Within rev-vdW-DF2//r2SCAN+rVV10, a full inhibitor layer of aniline (bound by aniline + OH* → C6H6N* + H2O) on w-CoO(0001) with a bridging OH density of 5.7 × 10¹⁴ cm⁻² (Co native oxide model) (3.6 molecules per nm² in a 1.40 nm² surface cell) (remark: r2SCAN+rVV10 missed its lab check on layers' densities and losses; this method nearly closes the oxide's gap) is found to have a layer-averaged reaction energy per molecule of -0.09 eV.
Within B3LYP-D4/C-PCM with no outer waters, the [Zn(HO2)(OH)(H2O)3] species in an aqueous medium (distorted trigonal bipyramidal, singlet, ligand bound by 1 O, protonated at O; ligand, in any protonation state: peroxide) is found to have a highest ν_harm of 3836 1/cm.
A surface O atom (bonded to H and Si, and to Hf of the adsorbate; 3.4 Å below the adsorbate-free surface's top heavy atom) beside intact adsorbed HfCl4 on α-cristobalite SiO2(101) surface with 2.4 OSi(CH3)3 and 2.4 OH groups per nm² (adsorption density 0.61 nm⁻²) was studied in r2SCAN ΔSCF on r2SCAN+rVV10 geometries (remark: its lab check passed, but had no case like this; one of several forms of this termination), where its O 1s core ionization energy (relative to the vacuum level of the surface with no adsorbate, calibrated using one experimental peak) equals 538.90 eV, its ΔEB(O 1s) relative to the substrate line equals 1.64 eV, its initial-state contribution to the O 1s core-level shift relative to the substrate peak equals 1.72 eV and its relaxation contribution to the O 1s chemical shift with respect to the substrate peak equals -0.08 eV.
Within HISS, a substitutional nitrogen impurity (N_O) in amorphous In-Ga-Zn-O of composition In:Ga:Zn = 3:1:1 (mean value over the sites) (remark: a learned potential made the glass; not checked against measurements, and a related check on crystals missed; a single hole may be bound too weakly) is found to have a (1+/0) defect level below the bottom of the conduction band of 0.95 eV, a (0/1-) defect level below the bottom of the conduction band of 0.73 eV, a (1+/0) defect level above the top of the valence band of 2.17 eV and a (0/1-) defect level above the top of the valence band of 2.39 eV.
Within optB88-vdW//r2SCAN+rVV10, MoCl5 adsorbed on a full inhibitor layer of 1,2-ethanedithiol (bound by ethanedithiol → C2H4* + 2 S* + H2; 2.0 per nm²), less one molecule per cell, on clean tungsten (110) surface (slab cell with a surface area of 1.48 nm²) (remark: not checked against measurements; the inhibitors move aside, over an unknown barrier) is found to have an adsorption energy for molecular (undissociated) adsorption, negative if favourable of -4.99 eV.
An O atom (bonded to 2 In and 1 Ga; 2.07 Å from the defect) at interstitial H (charge -1; as a hydroxyl; nearest metals Ga at 2.4 Å, In at 2.6 Å, Zn at 2.7 Å, In at 2.7 Å and In at 2.9 Å) in amorphous 3:1:2 indium-gallium-zinc oxide was studied in DFT-r2SCAN (remark: such values missed their lab check; a learned potential made the glass; metals trap two of the electrons, and in HSE06 such forms are almost never as stable as charge +1; includes a lasting rearrangement of the glass), where its ¹⁷O quadrupolar coupling constant C_Q equals 4.88 MHz and its electric-field-gradient (EFG) asymmetry η equals 0.54.
Within DFT-HSE06, the Rh_Zr defect in m-ZrO2 (total magnetic moment 1 μB for q = 0 and 0 μB for q = -1) (remark: the host also self-traps holes; from an extrapolated curve; such barriers missed their lab check, and real ones can be far lower) is found to have a classical hole trapping barrier from configuration-coordinate potential energy curves, defect charge -1 before capture of 0.43 eV.
Within r2SCAN+rVV10, a free-standing (100) film of 6 cation layers cut from non-polar orthorhombic (Pbcn) HfO2 (indexed on a 4.9 × 5.7 × 5.2 Å cell, at -1.5% biaxial strain, bare) (remark: this method missed its lab check) is found to have a Δd_1,2/d_bulk (cation layers counted from the surface, average of both surfaces) of -1.4 %, a Δd_2,3/d_bulk (cation layers counted from the surface, average of both surfaces) of 0.6 % and a Δd_3,4/d_bulk (cation layers counted from the surface, average of both surfaces) of -0.3 %.
Within RPBE, Ru self-diffusion along the coincidence interface of Ru(0001) with N-terminated WC-type TaN(0001) (matched at 16:13 surface cells, rotated by 13.9°, TaN strained by 2.2% and 2.2%) (remark: the same calculation in r2SCAN missed its lab check; an idealized interface) is found to have a vacancy formation energy Ev^f (Ru) of 0.42 eV and an E_f(Ru_i) of 4.69 eV.
An In atom (neighbours O at 2.11, 2.12, 2.15, 2.19, 2.24 and 2.36 Å; nearest metal In at 3.12 Å; 2.94 Å from the defect) at interstitial H (charge +1; as a hydroxyl; nearest metals Zn at 2.5 Å, Zn at 2.5 Å, In at 2.8 Å, In at 2.9 Å and In at 3.1 Å) in amorphous InZnO_x (In/Zn = 1/1) was studied in DFT-r2SCAN (remark: such values missed their lab check, which had only other elements; a learned potential made the glass), where its C_Q(¹¹⁵In) equals 66 MHz and its electric-field-gradient (EFG) asymmetry η equals 0.47.
polar orthorhombic (Pca21) ZrO2 with Zn on 3.12% of the cation sites and W on 3.12% of the cation sites (fully relaxed, one Zr30ZnWO64 special quasirandom structure (SQS), single-domain, x_1 along the long axis and x_3 along P, with P referenced to fluorite) was studied in r2SCAN+rVV10 (remark: not checked against measurements), where its C11 equals 343 GPa, its C22 equals 371 GPa, its C33 equals 364 GPa, its C23 equals 121 GPa, its C13 equals 99 GPa and its C12 equals 131 GPa.
Within scalar-relativistic Hartree-Fock, an isolated pair of neutral P and Se atoms (lowest electronic state found, relative to the separate atoms) (remark: not checked against measurements) is found to have an energy relative to the separated atoms at R = 1.8 Å of -0.223 eV and an energy relative to the separated atoms at R = 2 Å of -1.269 eV.